First-principles data

rev-vdW-DF2//r²SCAN+rVV10 run on amorphous HfO2 with 6.7 OH per nm², reaction O-H* + Hf(MeCp)2Me(OMe) → O-Hf(MeCp)2(OMe)* + CH4 (Hf(MeCp)2Me(OMe) = methoxo(methyl)bis(methylcyclopentadienyl)hafnium) at a full inhibitor layer of butylphosphonic acid (bound by BuPO3H2 + OH* → PC4H10O3* + H2O; 3.3 per nm²), 1.19 nm² cell (remark: not checked against measurements; a spectator ligand has slipped on or left its metal; an unconfirmed saddle; one patch of a glass that a learned potential made) finished: transition-state energy (relative to the separated reactants) = 1.82 eV, activation barrier (from the adsorbed state) = 2.63 eV, shift of the transition-state energy by the inhibitor (inhibited less uninhibited surface, each at its best site) = 2.22 eV
DFT-PBEsol run on Σ5 (310)[001] symmetric tilt grain boundary in diamond-cubic C (remark: from thin grains and few k-points, so it can be tenths of an eV off) finished: computed band gap = 4.00 eV
LAK on r²SCAN geometries run on indium gallium oxide (amorphous, 1 In per 5 Ga), Ga atom (with a share of the trapped electrons; neighbours O at 1.91, 1.92 and 1.96 Å; nearest metal Ga at 2.57 Å; 1.44 Å from the defect) at an O vacancy (charge 0; the missing O was bonded to 3 Ga; nearest metals Ga at 1.4 Å, Ga at 1.5 Å, Ga at 2.3 Å, Ga at 2.7 Å and Ga at 3.4 Å) (remark: such values missed their lab check; a learned potential made the glass; includes a lasting rearrangement of the glass; the sign means little, as η is near 1) finished: quadrupole coupling C_Q of ⁷¹Ga = -17.0 MHz, field-gradient asymmetry η = 0.90
r²SCAN + Boltzmann transport with a constant mean free path run on digenite (Cu₉S₅), r2SCAN structure (remark: this method missed its lab check; so anisotropic that a polycrystal's value can lie far from the mean) finished: ordinary weak-field Hall coefficient at 295 K (negative if electron-like) (field along a) = 11.4 ×10⁻¹⁰ m³/C, ordinary weak-field Hall coefficient at 295 K (negative if electron-like) (field along c) = 13.8 ×10⁻¹⁰ m³/C, ordinary weak-field Hall coefficient at 295 K (negative if electron-like) (averaged over directions) = 12.2 ×10⁻¹⁰ m³/C
DLPNO-CCSD(T)/CBS//B3LYP-D4 plus ωB97M-V/SMD solvation run on the aqueous cleavage of the Si-F bond of Si(OH)3-F by water (helped by HF), 3 further explicit waters, etchant at 1 mol/L, associative path (remark: this method missed its lab check) finished: Gibbs energy barrier at 25 °C (largest rise from the reactants or any minimum reached first) = 88.5 kJ/mol, log10 of the Eyring rate per bond in s⁻¹ (25 °C, 1 mol/L of etchant) = -2.7
rev-vdW-DF2 run on dissociation of cyclo[CCCHCHCHCH]* into cyclo[CCCCHCHCH]* and H* on the Si-terminated (112) surface of tetragonal WSi₂ (remark: a much lower path may exist) finished: C-H distance in the transition state (breaking bond) = 1.23 Å, magnitude of the transition state's imaginary frequency (rigid slab) = 96 cm-1, net Bader charge on the adsorbate in the transition state = -1.97 e, zero-point correction to the forward barrier = -0.16 eV
DD-RSH-CAM run on 4H-silicon carbide (P6₃mc), interstitial Ti atom (Tiᵢ) (remark: a lower state may be missing; less sure for a partly filled d or f shell; a charge may not be stable; this method missed its lab check) finished: transition level above valence band (0/-1) = 3.32 eV, transition level below conduction band (0/-1) = 0.02 eV
r²SCAN+rVV10 with spin–orbit coupling run on substrate-free 1L-InSe with one adsorbed Ni atom (remark: such values missed their lab check) finished: transition level above valence band (+2/+1) = -0.87 eV, transition level below conduction band (+2/+1) = 2.92 eV, transition level relative to the vacuum level (+2/+1) = -7.11 eV